First-principles data

Q: What does DFT (PBEsol) give for As_O in IGZO (ZnInGaO4) [R3m] (ordered model, (1 Ga + 3 Zn)-coordinated O site, neutral, 1 unpaired electron)?
A: The As-Zn bond length (2 nearest Zn atoms) is 2.30 Å, the stretching force constant between arsenic and each of its 2 nearest zinc atoms is 7.6 eV/Å², the nearest-neighbor As–Ga distance is 2.33 Å, the As–Ga stretching force constant for the nearest Ga atom is 9.8 eV/Å², the 3rd shortest As–Zn interatomic distance is 2.36 Å and the As–Zn stretching force constant for the 3rd nearest Zn atom is 5.5 eV/Å².

Q: What does ωB97M-V/SMD//B3LYP-D4 give for the conversion of HF + SiF3(Si(GeH3)(SiH3)2) to SiF4 + SiH(GeH3)(SiH3)2 in water (undissociated molecules at 1 mol/L in pure water, no explicit solvent) (remark: checked against only a few measurements; the continuum hydrates HF too weakly)?
A: The reaction free energy at 25 °C is -116.0 kJ mol⁻¹ and the electronic reaction energy is -103.8 kJ mol⁻¹.

Task: estimate the r2SCAN meta-GGA result for a Ga atom (bonded to 5 O; 3.33 Å from the defect) at interstitial H (charge +1; as a hydroxyl; nearest metals Ga at 2.4 Å, Ga at 2.5 Å, In at 3.0 Å, Ga at 3.2 Å and Ga at 3.3 Å) in amorphous ternary oxide containing indium and gallium in a mole ratio of 1 to 2 (remark: not checked against measurements; a learned potential made the glass; includes a lasting rearrangement of the glass; without the cell's charged background, about 0.2 eV higher per unit of positive charge; with the core hole its sign may differ).
Answer: Ga 1s binding energy shift in the initial-state approximation, relative to the Ga mean in the pristine film 0.18 eV and initial-state Ga 1s core-level binding energy shift relative to the same atom in the defect-free structure -0.01 eV

Task: estimate the harmonic transition-state theory on RPBE//rev-vdW-DF2 result for Si3H8* → SiH3SiHSiH3* + H* on Cl-precovered, Si-terminated NiSi2(111) (8.7 Cl/nm²) (1.15 nm² cell) (remark: the surface itself rearranges).
Answer: log10 of the site-normalized backward rate constant in s⁻¹ at unit coverages, 300 °C 5.9 and common logarithm of the reaction probability per surface collision from the gas phase at 300 °C, layer blocking not included -30.3

Q: What does r2SCAN meta-GGA give for an O atom (bonded to 3 Ga and 1 Zn at 1.87 to 2.12 Å) in a-InGaZnO (In:Ga:Zn = 1:4:1) (defect-free, quenched sample 5) (remark: such values missed their lab check; a learned potential made the glass)?
A: The nuclear quadrupole coupling constant C_Q of ¹⁷O is -3.01 MHz and the quadrupole asymmetry parameter η is 0.21.

Task: estimate the transition-state theory on rev-vdW-DF2//r2SCAN+rVV10 result for the ligand transfer F* + AlCl(CH3)2 → CH3* + AlFCl(CH3), which hands CH3 to a top Hf atom (originally bonded to 6 F; already with 2 CH3 in place of as many F) on HfF4(100) (1.52 nm² cell) (remark: r2SCAN+rVV10 missed its lab check on barriers; a lower path may exist; the barrier may be largely the molecule's release from another site; the products lie above the transition state).
Answer: log10 of the rate in s⁻¹ at which a free site reacts over the barrier with the gas at 1 Torr, 250 °C -10.3, log10 of the rate in s⁻¹ at which a free site reacts over the barrier with the gas at 1 Torr, 350 °C -8.9, log10 k_ads→TS (s⁻¹) at 150 °C, adsorbed state as reactant -13.0, log10 k_ads→TS (s⁻¹) at 250 °C, adsorbed state as reactant -8.3 and log10 k_ads→TS (s⁻¹) at 350 °C, adsorbed state as reactant -5.1

Task: estimate the HISS result for O-vacancy defect near the interface between SiO2 and Si(110) (5.0 Å into the amorphous SiO2 from interface 1, total charge 0, reaction: Si-Si + H2 → Si-H + H-Si) (remark: one path at one site in one model; not checked against measurements).
Answer: forward reaction barrier 2.17 eV, Ea,rev 2.91 eV and energy of reaction (final minus initial state) -0.73 eV

Task: estimate the r2SCAN on HSE06 geometries result for Rh on Sn's site in rutile SnO2 [P42/mnm] (charge +1, spin 1, about D2h symmetry, nucleus: O with 1 Rh at 1.95 Å and 2 Sn at 2.14 Å, 1.95 Å from the atom with the most spin, mean of 2 alike).
Answer: spin-up minus spin-down electron count in the atom's Voronoi cell 0.153 electrons

Q: What does HISS give for an O vacancy near the SiO2/Si0.75Ge0.25(110) interface, with Si0.75Ge0.25 strained to Si (2.4 Å into the amorphous SiO2 from interface 1, at a site bonded to 2 Si, Fermi level at the VBM of Si0.75Ge0.25, against O2 molecules) (remark: one site in one model; not checked against measurements)?
A: The E_f (q = +1) is 8.36 eV and the E_f (q = 0) is 5.95 eV.

Task: estimate the HSE06 on r2SCAN geometries result for a Ga atom (bonded to 4 O; 2.89 Å from the defect) at an O vacancy holding two H (charge +2; as one H on metal and a hydroxyl; the missing O was bonded to 1 Ga and 3 Zn; nearest metals Zn at 1.7 Å, Zn at 2.0 Å, Zn at 2.9 Å, Ga at 3.0 Å and Zn at 3.1 Å) in amorphous ternary oxide containing gallium and zinc in a mole ratio of 1 to 2 (remark: such values missed their lab check; a learned potential made the glass; includes a lasting rearrangement of the glass).
Answer: ⁷¹Ga quadrupolar coupling constant C_Q -14.8 MHz

Q: What does r2SCAN+rVV10//rev-vdW-DF2 give for NH2NH on the Ru(0001) surface at a hexafluoroacetylacetonate precoverage of 1.3 nm⁻² (1.59 nm² cell, hfac: hexafluoroacetylacetonate) (remark: the same calculation in rev-vdW-DF2 missed its lab check on clean surfaces; the clean surface's cell may differ in width)?
A: The ΔΔE_ads vs. clean surface (positive = weaker binding) is -0.41 eV.

Q: What does rev-vdW-DF2 on r2SCAN+rVV10 geometries give for the reaction In-O + H2 → In-H + H-O of one molecule with one In-O bond in amorphous In2O3 (at one 2.23 Å bond picked as typical, with the attacked In bonded to 6 O, and the leaving O to 4 In at angles of 101°, 103° and 114° to the bond) (remark: barely checked against measurements; a learned potential made the glass; other bonds change too; probably about 0.2 eV too low, to judge by coupled cluster on molecules; the search is unsure in glasses with a metal; reducing the cations instead may be far more favourable)?
A: The reaction barrier measured from the molecule's most stable state beside the bond is 0.54 eV.

Task: estimate the ωB97M-V//ωB97X-D3(BJ) result for the gas-phase reaction WCl3F2 + HF → WCl2F3 + HCl (remark: this method missed its lab check on activation energies; the saddle lies below the separated products; strong spin-orbit coupling is left out).
Answer: activation enthalpy at 298 K relative to the separated reactants on the doublet surface -26.7 kJ mol⁻¹

Task: estimate the ωB97M-V/SMD//B3LYP-D4 result for HF attack on a ZrF3-OZr(OH)3 cluster representing ZrO2 with Zr–O bond rupture in aqueous medium (3 further explicit waters, etchant at 1 mol/L, a path on which the metal first binds the new group) (remark: this method missed its lab check; includes the metal's uptake of water; the metal may hold too few waters; forms with a further bridge, which can be much lower, were left out).
Answer: electronic energy change from the separated reactants to the first intermediate (metal bearing a new group other than water, bond still intact) -217.6 kJ mol⁻¹, relative electronic energy of TS2 (2 H transfers, separated reactants as zero) -145.7 kJ mol⁻¹, electronic energy of the second intermediate (bond intact, new non-water ligand on the metal) relative to separated reactants -218.6 kJ mol⁻¹ and electronic energy change from the separated reactants to transition state 3 (Zr-O bond dissociation) -160.3 kJ mol⁻¹

Task: estimate the HSE06 hybrid DFT result for the Sc_Si-P_C associate in 4H-carborundum [P63mc] (4H polytype, charge +1, spin 1/2, on the quasi-cubic site of C and the quasi-cubic site of Si, about Cs symmetry, nucleus: Si with 4 C at 1.84 to 1.94 Å, 1.91 Å from the atom with the most spin) (remark: the isotropic part lacks core polarization).
Answer: ²⁹Si principal hyperfine coupling constant (smallest in magnitude) 20.1 MHz, ²⁹Si A-tensor principal component of second-largest magnitude 21.1 MHz and largest-magnitude principal value of the ²⁹Si hyperfine tensor 22.6 MHz

Q: What does HSE06 hybrid DFT give for Ag on Zn's site next to S on O's site in wurtzite ZnO [P63mc] (in its lowest form at each charge) (remark: its two charges lie on unlike sites or axes; not checked against measurements)?
A: The (0/-1) charge transition level above the VBM at -1.5% hydrostatic volume change is 1.568 eV, the (0/-1) charge transition level above the VBM at +1.5% hydrostatic volume change is 1.576 eV, the defect level E(0/-1) − Ev, (001) biaxial strain of -2% is 1.355 eV, the defect level E(0/-1) − Ev, (001) biaxial strain of +2% is 1.745 eV, the defect level E(0/-1) − Ev in the most stable orientation, uniaxially stressed along [100] to -1% strain is 1.526 eV and the defect level E(0/-1) − Ev in the most stable orientation, uniaxially stressed along [100] to +1% strain is 1.579 eV.

Task: estimate the CCSD(T)//ωB97X-D3(BJ) result for the gas-phase reaction ReCl5 + CH3OH → Re(CH3O)Cl4 + HCl (remark: the same calculation in ωB97M-V missed its lab check on transition metals' reaction enthalpies; strong spin-orbit coupling is left out).
Answer: heat of reaction ΔH at 298 K -33.1 kJ mol⁻¹

Task: estimate the r2SCAN meta-GGA result for a Ga atom (neighbours O at 1.81, 1.83, 1.85 and 1.87 Å; nearest metal Ga at 2.95 Å; 2.35 Å from the defect) at interstitial H (charge +1; as a hydroxyl; nearest metals Ga at 2.3 Å, Ga at 2.4 Å, Ga at 2.7 Å, Ga at 2.8 Å and In at 2.9 Å) in amorphous ternary oxide containing indium and gallium in a mole ratio of 1 to 1 (remark: not checked against measurements; a learned potential made the glass; without the cell's charged background, about 0.2 eV higher per unit of positive charge; with the core hole its sign may differ).
Answer: Ga 1s binding energy shift in the initial-state approximation, relative to the Ga mean in the pristine film 0.62 eV and initial-state Ga 1s core-level binding energy shift relative to the same atom in the defect-free structure 0.69 eV

Task: estimate the DD-PBE0 on HSE06 geometries result for Ga on Hf's site next to Si on Hf's site in HfZrO4 [Pc] (polar orthorhombic phase, Hf and Zr in alternate (001) planes, charge 0, spin 1/2, about C1 symmetry, nucleus: Zr with 7 O at 2.04 to 2.33 Å, 3.45 Å from the atom with the most spin) (remark: a lower, rearranged state exists; the isotropic part is numerically unsure by about 3 MHz; the isotropic part lacks core polarization).
Answer: ⁹¹Zr isotropic hyperfine coupling constant 4.14 MHz

Task: estimate the r2SCAN meta-GGA result for the Zn_Al-C_Al associate in α-aluminum(III) oxide [R-3c] (in its lowest form at each charge) (remark: the supercell may bias an open shell's anisotropy; not checked against measurements).
Answer: change in formation energy per unit tensile biaxial strain in the (001) plane for charge state +1 with the Fermi level at the valence band maximum 37 meV/%, dE_f/dε for uniaxial stress ∥ [100] (ε > 0 in tension, q = +1, EF = E_VBM, min. over orientations) 9 meV/% and upper limit over orientations of the formation energy vs. tensile strain slope, uniaxial stress along [100], charge +1, Fermi energy at the valence band edge 19 meV/%

Task: estimate the rev-vdW-DF2 result for the surface reaction SiCl3CH2CHCH2_ads → SiCl2CH2CHCH2_ads + Cl_ads on NiSi(010) terminated by both Ni and Si atoms (axis convention b < a < c) (remark: the saddle is mainly another motion than the bond's breaking).
Answer: length of the breaking Si-Cl bond in the transition state 2.10 Å, imaginary frequency of the transition state (magnitude, rigid slab) 76 cm-1, transition-state net Bader charge of the adsorbate -1.40 e and ZPE(TS) − ZPE(reactant state) -0.03 eV

Task: estimate the HSE06 ΔSCF on r2SCAN geometries result for the V_B-Mg_B associate in h-boron nitride [P63/mmc] (at the measured lattice, charge -2, atom: B with 4 N at 1.54 to 1.63 Å, 1.6 Å from the defect) (remark: such values missed their lab check, which had only other elements).
Answer: B 1s core-level shift relative to the perfect crystal -1.65 eV

Task: estimate the LAK ΔSCF on r2SCAN geometries result for an O atom (bonded to 2 Zr at 2.17 to 2.28 Å, 1 Hf at 2.21 Å and 1 La at 2.54 Å; bonded to the added La; 4.0 Å into the orthorhombic Hf0.5Zr0.5O2 from the electrode's outer plane that the polarization points towards) at La on Hf's site (2.4 Å into the orthorhombic Hf0.5Zr0.5O2 from the electrode's outer plane that the polarization points towards) in a stack of orthorhombic Hf0.5Zr0.5O2 film between (001)-oriented tungsten electrodes (remark: atoms' shifts narrowly missed their lab check; one small model of the interface; the oxide's binding energies are probably too high).
Answer: Fermi-level-referenced O 1s binding energy (calibrated with one measured line) 530.84 eV

Task: estimate the rev-vdW-DF2//r2SCAN+rVV10 result for the reaction F(g) → F(surface) on initially unpassivated niobium (110) surface with fluorine adsorbed to an areal density of 26.1 atoms/nm² (0.92 nm² cell) (remark: r2SCAN+rVV10 missed its lab check; a rebuilt layer, which a real surface needn't reach).
Answer: mean reaction energy between zero coverage and this coverage -5.35 eV